[r2SCAN+rVV10] Ba-doped rock-salt MgO (2 Ba replacing Mg in 16 formula units), disorder modeled by one quasirandom supercell at zero stress (remark: not checked against measurements; the rock-salt cell is partly reconstructed): energy relative to 0.875 rock-salt MgO + 0.125 rock-salt BaO = 437.9 meV per formula unit
[ωB97M-V/SMD//B3LYP-D4] breaking of the In-P bond in a cluster model of InP, InCl2(H2O)-PH2, on reaction with OH⁻ in the aqueous phase, 3 more waters included explicitly, 1 mol dm⁻³ etchant, proceeds by hydrolysis (remark: this method missed its lab check; the metal has fewer neighbors than in many solids, so may react far more easily than its film; the metal may hold too few waters; ωB97M-V's barriers on metals are below measured ones): Gibbs energy barrier at 25 °C (largest rise from the reactants or any minimum reached first) = 101.6 kJ/mol, log10 of the Eyring rate per bond in s⁻¹ (25 °C, 1 mol/L of etchant) = -5.0
[PW6B95-D3(BJ)//ωB97X-D3(BJ)] the gas-phase reaction MoOCl4 + HOSiH2OSiH2OH → MoO(OSiH2OSiH2OH)Cl3 + HCl, second reactant: a molecular model of a pair of neighbouring silanols; surface modeled: silica (remark: not checked against measurements; the new group bends back onto the metal, which a surface may not allow): reaction enthalpy at 298 K = -60.5 kJ/mol
[transition-state theory on optB88-vdW//r2SCAN+rVV10] amorphous Al2O3 surface with an OH density of 7.2 nm⁻², reaction O-H* + Mo(MeCp)(CO)2(NO) → O-Mo(CO)2(NO)* + MeCpH (Mo(MeCp)(CO)2(NO) = dicarbonyl(methylcyclopentadienyl)(nitrosyl)molybdenum) at a full inhibitor layer of bis(dimethylamino)dimethylsilane (bound by SiMe2(NMe2)2 + H* → SiC4H12N* + C2H7N; 1.8 per nm²), less one molecule per cell,, 1.11 nm² slab cell, gas phase at 10 Pa (remark: not checked against measurements; one patch of a glass that a learned potential made; the slab has a lower form; with estimated vibrations): log10 of the rate constant of the reaction from the adsorbed state in s⁻¹ (250 °C) = -0.7
[transition-state theory on optB88-vdW//r2SCAN+rVV10] amorphous HfO2 surface with an OH density of 6.7 nm⁻², full inhibitor layer of pyridine (bound by pyridine → pyridine*), supercell area 1.19 nm², surface density 1.7 molecules per nm² (remark: r2SCAN+rVV10 missed its lab check on layers' densities and losses; one more molecule would fit; one patch of a glass that a learned potential made; this layer may not form): log10 of the rate constant of molecular desorption in s⁻¹ (150 °C) = 7.7, log10 of the rate constant of molecular desorption in s⁻¹ (250 °C) = 9.5, log10 of the rate constant of molecular desorption in s⁻¹ (350 °C) = 10.7, log10 of the rate constant of molecular desorption in s⁻¹ (450 °C) = 11.5
[transition-state theory on HSE06-D3(BJ)//r2SCAN+rVV10] Si(100)-(2×1):H with one H per dimer atom, etch step (*O)(*Si)(*SiH)SiH + HCl(g) → (*Si)(*SiH)SiHCl + *OH (HCl breaking the Si-O back bond; O inserted in one of its back bonds), simulation cell of 1.18 nm² (remark: r2SCAN+rVV10 missed its lab check on barriers): log10 of the rate of crossing the barrier in s⁻¹ (from the gas at 1 Torr, per free site, 25 °C) = -10.7, log10 of the rate of crossing the barrier in s⁻¹ (from the gas at 1 Torr, per free site, 250 °C) = -5.0, log10 of the rate of crossing the barrier in s⁻¹ (from the gas at 1 Torr, per free site, 600 °C) = -1.9, log10 of the rate constant of crossing the barrier in s⁻¹ (from the adsorbed state, 25 °C) = -6.4, log10 of the rate constant of crossing the barrier in s⁻¹ (from the adsorbed state, 250 °C) = 1.4, log10 of the rate constant of crossing the barrier in s⁻¹ (from the adsorbed state, 600 °C) = 5.5
[r2SCAN meta-GGA] IrO2 [P42/mnm], rutile-type structure, in tension along [100], other stresses relaxed (remark: run without spin, though a magnetic state lies lower at the highest stress): strain energy (at 30% tensile strain) = 434.4 meV/atom, strain energy (at 32.5% tensile strain) = 504.9 meV/atom, strain energy (at 35% tensile strain) = 574.0 meV/atom, strain energy (at 37.5% tensile strain) = 638.8 meV/atom
[scalar-relativistic r2SCAN] isolated Zr⁰–Hg⁰ atom pair, for the lowest-energy unrestricted determinant found: expectation value of S² (2.4 Å apart) = 6.01, expectation value of S² (2.6 Å apart) = 6.01, expectation value of S² (2.8 Å apart) = 6.01
[r2SCAN-D4//ωB97X-D3(BJ)] the gas-phase dissociation SiHFI → SiFI + H (remark: not checked against measurements): bond dissociation energy at 0 K = 2.15 eV
[rev-vdW-DF2] α-cristobalite SiO2(101) with a single-silanol density of 4.9 nm⁻², band of the Si-O stretch of OH bonded to In and Si (mixed with the motion of the slab's own bonds; one mode per cell) at the reacting site after the step O-H* + InMe3 → O-InMe2* + CH4, in-plane cell area of 1.6 nm² (remark: the product may have lower forms): mean length of the stretching bonds = 1.672 Å
[optB88-vdW//rev-vdW-DF2] CHNH(a) → CNH(a) + H(a) on the Al-terminated (001) face of θ-CuAl2 (remark: the same calculation in rev-vdW-DF2 missed its lab check): activation barrier from the adsorbed reactant = 1.54 eV
[r2SCAN meta-GGA] zinc-blende Si0.5Ge0.5, substitutional Ta on the Si site, ordered-alloy cell, spin magnetization 0 μB with defect charge +1 and 1 μB with defect charge 0, defect charge +1 taken in a metastable atomic arrangement (remark: one charge would lose its carrier to a band): mass-weighted displacement ΔQ between the charge states (+1/0) = 0.82 amu^½ Å, largest displacement of an atom between the charge states (+1/0) = 0.02 Å
[r2SCAN meta-GGA] amorphous InGaZnO4 cooled from the melt at 3 K/ps, Ga atom (bonded to 5 O at 1.86 to 2.07 Å), defect-free quenched configuration #4 (remark: such values missed their lab check; a learned potential made the glass): quadrupole coupling C_Q of ⁷¹Ga = -18.2 MHz, field-gradient asymmetry η = 0.70
[PBEsol ΔSCF on r2SCAN+rVV10 geometries] clean Co(0001) surface, O atom (bonded to O, and to Co of the surface) of intact adsorbed O2, adsorbate coverage of 1.19 per nm² (remark: not checked against measurements; at best metastable, as a reacted form is lower): core-level O 1s binding-energy shift (relative to O bonded to 2 H in gaseous H2O, after adding the adsorbate-free surface's work function) = -4.59 eV
[r2SCAN with semicore states] amorphous In-Ga-Zn oxide (In:Ga:Zn = 1:3:6), O atom (bonded to 1 In, 2 Ga and 1 Zn at 1.84 to 2.11 Å), defect-free, quenched sample 3 (remark: such values missed their lab check; a learned potential made the glass): quadrupole coupling C_Q of ¹⁷O = 3.12 MHz
[rev-vdW-DF2] *HCN → *CH + *N on NiSi2(111) (Si-terminated) (remark: this method missed its lab check; only an estimate, as no saddle converged): activation barrier from the adsorbed reactant = 2.11 eV, energy of the transition state relative to the gas-phase reactant = 1.28 eV
[transition-state theory on r2SCAN+rVV10] YF3 (010), ligand transfer F* + SiCl4 → Cl* + SiFCl3, which hands Cl to a top Y atom (originally bonded to 8 F), surface area of 1.66 nm² per cell (remark: this method missed its lab check on barriers): log10 of the rate of crossing the barrier in s⁻¹ (from the gas at 1 Torr, per free site, 150 °C) = -2.5, log10 of the rate of crossing the barrier in s⁻¹ (from the gas at 1 Torr, per free site, 250 °C) = -1.8, log10 of the rate of crossing the barrier in s⁻¹ (from the gas at 1 Torr, per free site, 350 °C) = -1.4, log10 of the rate constant of crossing the barrier in s⁻¹ (from the adsorbed state, 150 °C) = 2.9, log10 of the rate constant of crossing the barrier in s⁻¹ (from the adsorbed state, 250 °C) = 4.6, log10 of the rate constant of crossing the barrier in s⁻¹ (from the adsorbed state, 350 °C) = 5.8
[PBEsol ΔSCF on r2SCAN+rVV10 geometries] Ru(0001) with one hcp-bound O atom per four top-layer Ru atoms (2×2 periodicity), Si atom (in SiH; bonded to H, and to 3 Ru of the surface) of reacted SiH4 (split into SiH2 (on Ru) and 2 × H (on Ru)), adsorbate coverage of 0.99 per nm² (remark: its lab check passed, but had no case like this; other products may be lower): core-level Si 2p3/2 binding energy (from the Fermi level, calibrated to one measured line) = 99.58 eV
[a mean-field microkinetic model on rev-vdW-DF2 (worse than guessing on published processes)] AB-type thermal ALD cycle (A = RuCl4, B = Si3H8) for RuSi on the Ru/Si termination of CsCl-type RuSi(110), doses: 10 Pa for 2 s then 100 Pa for 10 s, with 5 s purges (remark: this model missed its lab check; growth from the precursor alone may be false; some by-products' volatility is assumed; whether it grows is reversed if a metal atom can join or leave the film with one halogen; self-limited growth, off the film's composition; the amount may depend on the film's assumed reach): net Ru growth per cycle (300 °C) = 11 atoms/nm², net Si growth per cycle (300 °C) = 16 atoms/nm²
[optB88-vdW//r2SCAN+rVV10] clean Mo(110) surface, reaction [C4H9O3P]H* + MoO2Cl2 → [C4H9O3P]MoOCl2(OH)* at a full inhibitor layer of butylphosphonic acid (bound by BuPO3H2 → PC4H10O3* + ½ H2; 5.9 per nm²), A = 1.54 nm² per cell (remark: not checked against measurements): reaction energy (from the separated reactants to the adsorbed products) = -0.57 eV
[r2SCAN-D4//ωB97X-D3(BJ)] gas-phase silylation reaction SiCl(CH3)3 + Si2H6 → CH3SiCl(CH3)SiH3 + SiH3CH3 (remark: not checked against measurements): reaction enthalpy at 298 K = 15.9 kJ/mol
[r2SCAN+rVV10//rev-vdW-DF2] SiH2F* → SiH2* + F* on the Si-terminated C54-TiSi2(111) surface (remark: the same calculation in rev-vdW-DF2 missed its lab check): activation barrier from the adsorbed reactant = 0.40 eV
[PBE0-D3(BJ)//ωB97X-D3(BJ)] gaseous NiF(acac), name: (acetylacetonato)fluoronickel (remark: not checked against measurements; the double hybrid and the other functionals disagree): vertical electron affinity = 1.00 eV
[r2SCAN+rVV10] antipolar orthorhombic (Pbca) HfO2 with Ca on 3.12% of the cation sites and compensating vacancies on 1.56% of the O sites, clamped to the polar phase's (111) plane at +3% biaxial strain, in its own lowest orientation, one quasi-random Hf31CaO63 cell (remark: not checked against measurements): energy relative to the polar Pca21 film = -0.5 meV per formula unit